First-principles data

When cubic ThBi (Pm3̄m) is calculated with SOGGA11, the formation energy per atom is -0.54 eV per atom.